Simulation summary

compound	symmetry	system	theory	remark	formation energy [eV]
Au5GaSn4	P1, triclinic	neutral vacancy on the gold sublattice (site 4 of 5), 30-atom cell, from the pure elements	r²SCAN+rVV10	doubtful: it includes the strain energy of another functional's geometry	0.67
VS	P-6m2, hexagonal	neutral vacancy on the vanadium sublattice, 36-atom cell, S-rich	HSE06	doubtful: it includes the strain energy of another functional's geometry	-1.33
CsBi2Br7	P-1, triclinic	neutral vacancy on the bromine sublattice (site 4 of 7), 40-atom cell, from the pure elements	PBEsol	-	2.40
Sc2RhIn8	P4/mmm	neutral In vacancy (site 2 of 3), 33-atom cell, from the pure elements	PBEsol	-	0.92